Q: What does PBE give for a (110)-oriented surface of B1 LiCl (20.0 Å film)?
A: The ionisation energy is 6.78 eV.

Task: estimate the PBEsol result for the (010) surface of TaNbO5 in P21/m (7.7 Å film).
Answer: ionisation energy 6.48 eV

Task: estimate the PBE result for the (001) surface of Hg2As3I in C2/c (4.2 Å film).
Answer: ionisation energy 5.04 eV

Task: estimate the HSE06@PBE result for a 2D form of PdPtSe2S2 in P-1 (1 layer).
Answer: ionisation energy 6.01 eV

Q: What does HSE06@PBE give for a (001)-oriented surface of orthorhombic perovskite NaZnF3 (10.8 Å film)?
A: The ionisation energy is 9.25 eV.

Q: What does BLYP+D3(BJ) give for a (100)-oriented surface of ordered ZnSe0.8Te0.2 in I-4m2 (6.1 Å film)?
A: The ionisation energy is 4.88 eV.

Task: estimate the HSE06 result for a sheet of Cd2MgZnCl8.
Answer: ionisation energy 8.90 eV

Task: estimate the PBE0@PBE result for a (10-10)-oriented surface of Ga5AlN6 in P31m (4.8 Å film).
Answer: ionisation energy 6.79 eV

Q: What does r2SCAN give for the (11-20) surface of wurtzite AlP in P63mc (9.7 Å film)?
A: The ionisation energy is 6.04 eV.

Task: estimate the vdW-DF-cx result for the (11-20) surface of Ga4AlP5 in R3m (5.8 Å film).
Answer: ionisation energy 5.34 eV

Q: What does PBEsol give for a (11-20)-oriented surface of InBP2 in R3m (5.4 Å film)?
A: The ionisation energy is 4.29 eV.

Task: estimate the BLYP result for a (100) film of ZrO2 (about 9 Å thick, with Sn for the outermost Zr).
Answer: ionisation energy 5.64 eV

Q: What does optB88-vdW give for a 2D form of Ga3P3H2 in R3m (2 layers) (remark: doubtful)?
A: The ionisation energy is 3.00 eV.

Q: What does HSE03 give for a (0001) film of Li3Bi (about 8 Å thick, with Na for the outermost Li)?
A: The ionisation energy is 2.13 eV.

Task: estimate the r2SCAN result for a (010)-oriented surface of Pb6S5Se in C2/m (18.9 Å film).
Answer: ionisation energy 4.26 eV

Q: What does HSE06@PBE give for a (010)-oriented surface of orthorhombic BaI2 in Pnma (8.2 Å film)?
A: The ionisation energy is 7.32 eV.

Task: estimate the HSE06 result for a (100)-oriented surface of ordered Ga0.2Al0.8As in I-4 (18.0 Å film).
Answer: ionisation energy 5.37 eV

Task: estimate the LDA result for a 2D form of ordered W0.5Mo0.5Se2 in Pmma (1 layer).
Answer: ionisation energy 5.67 eV

As measured, SnO (P4/nmm) has an ionisation energy of 4.65 eV (film, p-type, measured in air, photoelectron spectroscopy in air).
Task: estimate the r²SCAN+rVV10 result for a sheet of SnO in Pmn21 (1 layer).
Answer: ionisation energy 5.71 eV

Q: What does HSE06 give for a (11-20)-oriented surface of In3PAs2 in P3m1 (6.4 Å film)?
A: The ionisation energy is 5.39 eV.

Task: estimate the PBE result for a (100)-oriented surface of CaHgF4 in Cmmm (10.9 Å film).
Answer: ionisation energy 7.78 eV

Task: estimate the PBE result for the (11-20) surface of ScAlN2 in P-6m2 (5.2 Å film).
Answer: ionisation energy 3.56 eV

Q: What does WC give for a (100)-oriented surface of Si2CGe in Pmn21 (6.9 Å film)?
A: The ionisation energy is 4.81 eV.

Q: What does revPBE give for the (100) surface of ZnSiO3 in C2/m (5.0 Å film)?
A: The ionisation energy is 6.30 eV.

Task: estimate the r²SCAN+SOC result for a 2D form of SnPtSe4 in P2/m (2 layers).
Answer: ionisation energy 5.70 eV

Task: estimate the revPBE+D3 result for a 2D form of BiSbTe3 in R3m (1 layer).
Answer: ionisation energy 5.02 eV

Q: What does PBE give for a (100)-oriented surface of AuPS4 in I-4 (6.6 Å film)?
A: The ionisation energy is 6.20 eV.

Task: estimate the PBE result for a (100)-oriented surface of ordered Cd0.5Hg0.5S in Pmn21 (12.7 Å film).
Answer: ionisation energy 5.84 eV

Task: estimate the PBE result for a (11-20)-oriented surface of R8 Ge (17.3 Å film, hydrogen-capped).
Answer: ionisation energy 4.05 eV

Q: What does LAK give for a (001)-oriented surface of Hf2N2O in C2/c (7.2 Å film)?
A: The ionisation energy is 7.44 eV.

Task: estimate the PBE+D3(BJ) result for a (11-20)-oriented surface of ordered Mg0.5Zn0.5O in P3m1 (8.2 Å film).
Answer: ionisation energy 5.77 eV

Task: estimate the PBEsol result for a (0001)-oriented surface of InCu3O2 in R-3m (13.0 Å film).
Answer: ionisation energy 4.30 eV